LDA run on Ti₂CS in R3m, no. 160 finished: average Fermi velocity = 3.292 10⁵ m/s
WC run on SnP3 in Pmm2 (remark: doubtful) finished: average Fermi velocity = 5.997 10⁵ m/s
optB88-vdW run on CuInSb₂ in P2/m, no. 10, on the lattice of InAuSb2 (remark: doubtful) finished: average Fermi velocity = 7.121 10⁵ m/s
HSE06 run on Ag₃Pt in Pm-3m, no. 221, +2% biaxial strain in the (111) plane (remark: doubtful) finished: average Fermi velocity = 11.20 10⁵ m/s
r2SCAN run on InPd₃ in Pm-3m, no. 221 (remark: doubtful) finished: average Fermi velocity = 3.740 10⁵ m/s
AM05 run on indium (In) in Cmcm, no. 63 (remark: doubtful) finished: average Fermi velocity = 13.33 10⁵ m/s, relative total energy (I4/mmm phase taken as zero) = 4.74 meV atom⁻¹
rMS-RPBEl run on Si₂GeGa in Cm, no. 8 (remark: doubtful) finished: average Fermi velocity = 8.801 10⁵ m/s
LDA run on AuCu2Ag in Pmmm finished: average Fermi velocity = 10.20 10⁵ m/s
HISS run on AlCuPt₂ in Pmmm, no. 47 (remark: doubtful) finished: average Fermi velocity = 11.71 10⁵ m/s
LDA run on Ni₃Hf in Pm-3m, no. 221 finished: average Fermi velocity = 1.307 10⁵ m/s
MS2 run on Ba2SiGe in Amm2 (remark: doubtful) finished: average Fermi velocity = 2.829 10⁵ m/s
LAK run on barium monosilicide (BaSi) in Cmcm, no. 63 (remark: doubtful) finished: average Fermi velocity = 2.817 10⁵ m/s
OFR2 run on TiCuAl2 in R3m (remark: doubtful) finished: average Fermi velocity = 3.778 10⁵ m/s
r2SCAN run on NiMo in Pmma, no. 51, on the lattice of MoRh (remark: doubtful) finished: average Fermi velocity = 2.981 10⁵ m/s
r2SCAN run on InPdNi₂ in P4/mmm, no. 123, on the lattice of Ni2AuIn (remark: doubtful) finished: average Fermi velocity = 2.831 10⁵ m/s
AM05 run on AuMo in P2₁/m, no. 11 finished: average Fermi velocity = 5.876 10⁵ m/s
PBEsol run on AlTa in Cmcm, no. 63 (remark: doubtful) finished: average Fermi velocity = 4.893 10⁵ m/s
optB86b-vdW run on Zr₂Sc in I4/mmm, no. 139 (remark: doubtful) finished: average Fermi velocity = 2.464 10⁵ m/s
PBEsol run on Cu₂SbTe in P-6m2, no. 187 (remark: doubtful) finished: average Fermi velocity = 8.195 10⁵ m/s
HSE06 run on SnPt₂La in R-3m, no. 166 (remark: doubtful) finished: average Fermi velocity = 7.291 10⁵ m/s
vdW-DF3-opt1 run on InZnMg₂ in Cmmm, no. 65 finished: average Fermi velocity = 10.89 10⁵ m/s
HSE06 run on B11 AgTi (remark: doubtful) finished: average Fermi velocity = 5.520 10⁵ m/s
HSE06 run on ZnAgCu₂ in P4/mmm, no. 123 (remark: doubtful) finished: average Fermi velocity = 12.23 10⁵ m/s
LDA run on Ti3Cu in P4/mmm (remark: doubtful) finished: average Fermi velocity = 2.108 10⁵ m/s
HSE06 run on AgCuAu in P3m1, no. 156 (remark: doubtful) finished: average Fermi velocity = 12.87 10⁵ m/s
PBEsol run on SrZrAu2 in P4/mmm, on the lattice of SrZrPd2 (remark: doubtful) finished: average Fermi velocity = 3.305 10⁵ m/s
PBEsol run on CuNiScLa in Amm2, no. 38 (remark: doubtful) finished: average Fermi velocity = 2.911 10⁵ m/s
HSE12 run on Y2PtNi in P4/mmm (remark: doubtful) finished: average Fermi velocity = 8.000 10⁵ m/s
HISS run on AlAgAu₂ in P4/mmm, no. 123 (remark: doubtful) finished: average Fermi velocity = 12.11 10⁵ m/s
PBEsol run on YRhC2 in Amm2, -2% uniaxial strain along [010] (remark: doubtful) finished: average Fermi velocity = 3.494 10⁵ m/s
PBEsol run on L12 Ni3Ge in Pm-3m, -4.5% biaxial strain in the (111) plane, other dimensions held finished: average Fermi velocity = 1.614 10⁵ m/s, strain energy E_s = 84.61 meV atom⁻¹, average in-plane stress (tensile positive) = -31.17 GPa
LDA run on In₂Rh in Fm-3m, no. 225 finished: average Fermi velocity = 8.419 10⁵ m/s